* SrCu$_2$B$_2$O$_6$ (space group I4/mcm), neutral O$_\text{i}$ defect, 44-atom supercell, elemental reference states: GGA-PBEsol (remark: not the ground state) defect formation energy 0.31 eV
* Ti$_3$RuPd$_4$ (space group P4/mmm), neutral V$_\text{Ti}$ defect (14-fold site), 32-atom supercell, elemental reference states: MACE-MPA-0 (machine-learned potential) defect formation energy 3.21 eV
* Ni3InSn2 (space group P6/mmm), neutral Sn vacancy, 36-atom cell, from the pure elements: r²SCAN defect formation energy 2.10 eV
* AgAl (space group C2/m), neutral V$_\text{Al}$ defect (next to 4 Ag and 8 Al), 24-atom cell, Ag-rich growth conditions: HSE (remark: doubtful: it includes the strain energy of another functional's geometry) defect formation energy 0.80 eV
* Zr$_6$AlTe$_2$ (space group P31m), neutral Al$_\text{i}$ defect, 27-atom supercell, elemental reference states: r²SCAN defect formation energy 2.74 eV
* Ba3Sc2WO9 (space group P-3m1), neutral O vacancy (next to 1 W), 30-atom cell, from the pure elements: r²SCAN defect formation energy 6.37 eV
* Al$_2$PAs (space group P3m1), neutral As$_\text{i}$ defect, 64-atom supercell, elemental reference states: r²SCAN defect formation energy 3.79 eV
* CaAg2TeSe4 (space group Imma), neutral Ag vacancy (site 1 of 2), 32-atom cell, from the pure elements: DFT-LDA (remark: doubtful: it includes the strain energy of another functional's geometry) defect formation energy 0.76 eV
* Y$_2$Pt$_4$Ge$_3$Si (space group P-4m2), neutral Si$_\text{Pt}$ defect (site 2 of 3), 30-atom supercell, elemental reference states: r2SCAN+D3(BJ)-ATM (remark: doubtful: it includes the strain energy of another functional's geometry) defect formation energy 1.14 eV
* Al$_3$P$_2$As (space group P-4m2), neutral Al$_\text{As}$ defect, 48-atom supercell, elemental reference states: GGA-PBEsol defect formation energy 3.50 eV
* ZrAgZnSn (space group Pmmm), neutral Zr$_\text{Zn}$ defect, 32-atom supercell, elemental reference states: r²SCAN defect formation energy 0.23 eV
* Pd$_2$SnSe$_3$ (space group P-3), neutral Ne$_\text{i}$ defect, 36-atom supercell, elemental reference states: DFT-LDA (remark: doubtful: it includes the strain energy of another functional's geometry) defect formation energy 1.21 eV
* Mg$_3$Zn$_5$Se$_4$Te$_4$ (space group Pm), neutral V$_\text{Te}$ defect (site 2 of 4), 32-atom supercell, elemental reference states: GGA-PBEsol defect formation energy 2.94 eV
* LaRhC$_2$ (space group P4$_1$), neutral V$_\text{La}$ defect, 32-atom supercell, elemental reference states: GGA-PBEsol defect formation energy 5.45 eV
* SrAg$_2$SiSSe$_3$ (space group P1), neutral V$_\text{Se}$ defect (site 3 of 3), 32-atom supercell, elemental reference states: r²SCAN defect formation energy 2.13 eV
* Al3B5N5P3 (space group Cm), neutral B interstitial, 32-atom cell, from the pure elements: r2SCAN+D3(BJ) defect formation energy 1.22 eV
* Ta$_2$VMoC$_2$ (space group P3m1), neutral Mo$_\text{i}$ defect, 24-atom supercell, elemental reference states: MS0 (remark: doubtful: it includes the strain energy of another functional's geometry) defect formation energy 5.73 eV
* Ga8P5As3 (space group P1), neutral P vacancy (site 5 of 5), 32-atom cell, from the pure elements: GGA-PBEsol defect formation energy 3.25 eV
* Nb$_2$Pd$_9$Sb (space group P4/mmm), neutral Pd$_\text{Nb}$ defect, 24-atom supercell, elemental reference states: GGA-PBEsol defect formation energy 0.54 eV
* ZrNbN$_2$ (space group P6$_3$mc), neutral H$_\text{i}$ defect, 32-atom supercell, elemental reference states: GGA-PBEsol (remark: doubtful) defect formation energy 1.06 eV
* SrI2-type EuI$_2$, neutral V$_\text{Eu}$ defect, 24-atom cell, I-rich growth conditions: r²SCAN defect formation energy -1.52 eV
* K$_2$Li$_2$PbO$_4$ (space group C2/m), neutral V$_\text{Li}$ defect, 27-atom supercell, elemental reference states: DFT-LDA (remark: doubtful: it includes the strain energy of another functional's geometry) defect formation energy 4.62 eV
* Hf$_4$SSe$_5$Te$_2$ (space group P3m1), neutral Se$_\text{Te}$ defect (site 1 of 2), 36-atom supercell, elemental reference states: PET-MAD-S 1.6 (machine-learned potential) (remark: doubtful: it includes the strain energy of another functional's geometry) defect formation energy -0.90 eV
* HfTi3Pd2 (space group P4mm), neutral Pd vacancy (8-fold site), 24-atom cell, from the pure elements: HSE (remark: doubtful: it includes the strain energy of another functional's geometry) defect formation energy 2.83 eV